Q: What does DFT (r2SCAN) give for a neutral Co antisite on the Ni site in Co2NiSi6 [Immm] (36-atom supercell, elemental reference states)?
A: The defect formation enthalpy ΔHf is 0.14 eV.

Task: estimate the SevenNet-l3i5 (machine-learned potential) result for a neutral N-site vacancy in SD-Li2PNO2 (48-atom supercell, elemental reference states).
Answer: defect formation enthalpy ΔHf 2.91 eV

Q: What does revPBE give for a neutral Al interstitial in InGaAlP3 [P3m1] (24-atom cell, from the pure elements) (remark: doubtful: it includes the strain energy of another functional's geometry)?
A: The defect formation enthalpy ΔHf is 3.04 eV.

Q: What does DFT (PBE) give for neutral interstitial W in epsilon-ditungsten carbide (27-atom host supercell, C-rich regime) (remark: doubtful: it includes the strain energy of another functional's geometry)?
A: The defect formation enthalpy ΔHf is 6.97 eV.

Task: estimate the DFT (r2SCAN) result for the neutral O interstitial in InGa2P3 [P3m1] (24-atom supercell, elemental reference states).
Answer: defect formation enthalpy ΔHf -1.56 eV

Task: estimate the PET-MAD-S 1.6 (machine-learned potential) result for a neutral Si antisite on the Ta site (site 2 of 2) in TaSiC2 [P3m1] (32-atom supercell, elemental reference states).
Answer: defect formation enthalpy ΔHf 0.33 eV

Task: estimate the DFT (PBEsol) result for a neutral S-site vacancy in calcium sulfide [R-3m] (+1.2% biaxial (111) strain, 32-atom supercell, Ca-rich conditions) (remark: doubtful: it includes the strain energy of another functional's geometry).
Answer: defect formation enthalpy ΔHf 0.50 eV

Q: What does r2SCAN+D3(BJ) give for a neutral Te-on-Sb antisite (site 1 of 4) in a sheet of Sb4S3SeTe2 (20-atom cell, from the pure elements) (remark: doubtful: it includes the strain energy of another functional's geometry)?
A: The defect formation enthalpy ΔHf is 1.37 eV.

Q: What does PET-MAD-S 1.6 (machine-learned potential) give for a neutral C-site vacancy in Zr2CN [R-3m] (28-atom supercell, elemental reference states)?
A: The defect formation enthalpy ΔHf is 1.88 eV.

Task: estimate the PET-OMat-S (machine-learned potential) result for a neutral Ni antisite on the Co site in CoNiSi [F-43m] (24-atom supercell, elemental reference states).
Answer: defect formation enthalpy ΔHf -0.35 eV

Task: estimate the PET-OMat-S (machine-learned potential) result for the neutral Li interstitial in W3MoS8 [Pmm2] (24-atom supercell, elemental reference states) (remark: doubtful: it includes the strain energy of another functional's geometry).
Answer: defect formation enthalpy ΔHf -0.98 eV

Q: What does rev-vdW-DF2 give for a neutral B antisite on the P site (site 2 of 2) in boron phosphide [P-6m2] (36-atom host supercell, P-rich regime)?
A: The defect formation enthalpy ΔHf is 2.28 eV.

Task: estimate the SevenNet-l3i5 (machine-learned potential) result for the neutral Cu interstitial in SnGe4Si [P3m1] (54-atom supercell, elemental reference states).
Answer: defect formation enthalpy ΔHf 1.23 eV

Task: estimate the optB88-vdW result for neutral interstitial N in Ta6C2N [P312] (27-atom supercell, elemental reference states) (remark: doubtful: it includes the strain energy of another functional's geometry).
Answer: defect formation enthalpy ΔHf -0.83 eV

Q: What does EAM (force field) give for neutral interstitial Au in gold (27-atom supercell, elemental reference states) (remark: doubtful: the cell, or its vacuum, may be too small for this result)?
A: The defect formation enthalpy ΔHf is 3.73 eV.

Task: estimate the DFT-LDA result for a neutral Ga vacancy (site 1 of 2) in Ga2Al3P5 [Cm] (30-atom cell, from the pure elements) (remark: doubtful: it includes the strain energy of another functional's geometry).
Answer: defect formation enthalpy ΔHf 4.88 eV

Q: What does revTPSS give for a neutral Y-site vacancy in YLuO3 [R32] (30-atom supercell, elemental reference states) (remark: doubtful: it includes the strain energy of another functional's geometry)?
A: The defect formation enthalpy ΔHf is 12.93 eV.

Q: What does r2SCAN+D3(BJ) give for a neutral Se-site vacancy (site 2 of 5) in Hf3SSe5 [Cm] (27-atom supercell, elemental reference states)?
A: The defect formation enthalpy ΔHf is 4.05 eV.

Task: estimate the DFT (PBE) result for a neutral Ti-site vacancy (5-fold site) in Ba2YTi3O8 [P4/mmm] (28-atom supercell, elemental reference states).
Answer: defect formation enthalpy ΔHf 1.89 eV

Task: estimate the DFT (PBEsol) result for a neutral Ge antisite on the Si site (next to 1 Ge and 3 Si) in Sn3Ge4Si3 [Cm] (30-atom supercell, elemental reference states).
Answer: defect formation enthalpy ΔHf -0.12 eV

Task: estimate the SevenNet-0 (machine-learned potential) result for a neutral Ni vacancy in Ir2NiSi6 [C2/m] (36-atom cell, from the pure elements).
Answer: defect formation enthalpy ΔHf 1.67 eV

Q: What does r2SCAN+rVV10 give for a neutral Te-site vacancy (next to 3 Sb) in ScGe2SbTe5 [P3m1] (36-atom supercell, elemental reference states) (remark: doubtful)?
A: The defect formation enthalpy ΔHf is 1.84 eV.

Q: What does MACE-MPA-0 (machine-learned potential) give for a neutral Si-site vacancy (site 1 of 4) in SnSi4C5 [P3m1] (30-atom supercell, elemental reference states)?
A: The defect formation enthalpy ΔHf is 5.42 eV.

Q: What does SevenNet-l3i5 (machine-learned potential) give for a neutral As-site vacancy (site 2 of 4) in In6AlAs7 [I-4m2] (28-atom supercell, elemental reference states)?
A: The defect formation enthalpy ΔHf is 1.87 eV.